{"compound": "Ti2MnIr2CuAl2", "space_group": "P-4m2, #115", "method": "r²SCAN", "states at Fermi level with spin-orbit coupling [per eV per atom]": 0.29, "cohesive energy with spin-orbit coupling [eV/atom]": 5.30}